First-principles data

Task: estimate the LDA result for cristobalite-type germania (001) (space group P41212, #92) (slab thickness = 12.6 Å).
Answer: ionization energy 8.25 eV

Task: estimate the PBE+D3(BJ) result for substitutional Sn on the Ga site in ordered In0.5Ga0.5P (space group Pmn21, #31) (-2.25% (001) epitaxial strain, dopant fraction 1/8) (remark: doubtful: it includes the strain energy of another functional's geometry).
Answer: substitution energy E_sub 1.84 eV

Task: estimate the PET-OMat-S (machine-learned potential) result for the (0001) surface of Pt3In2 (space group P63/mmc) (20.6 Å film).
Answer: E_surf 0.67 J/m²

Task: estimate the r²SCAN+D3(BJ) result for substitutional Bi on the S site (site 3 of 3) in ordered Hf0.5Zr0.5S1.5Se0.5 (space group P3m1, #156) (1 of 12 replaced).
Answer: length of lattice vector a 3.666 angstrom, lattice parameter c 12.29 angstrom, mean distance between the dopant and its 3 nearest neighbours 3.011 angstrom and relative change in volume per atom 3.103 %

Q: What does PBE+D3(BJ) give for a sheet of rhombohedral Bi2Se3 (space group R-3m) (2 layers)?
A: The E_vac − E_CBM is 5.08 eV.

Q: What does LDA give for a neutral As interstitial in ordered AlP0.5As0.5 (space group R3m, #160) (supercell size: 52 atoms, reference: pure elements)?
A: The formation enthalpy is 3.14 eV.

Task: estimate the PBE0@PBE result for B1 aluminum nitride (110) (slab thickness = 17.2 Å).
Answer: E_vac − E_CBM 2.69 eV
When AlN (phase not stated) is measured, the electron affinity is 1.9 eV (clean surface, approximate).

Q: What does SevenNet-0+D3(BJ) (machine-learned potential) give for a two-dimensional structure of ZrSnS4 (space group P2/m, #10) (2 layers thick)?
A: The energy of cleavage is 0.35 J/m².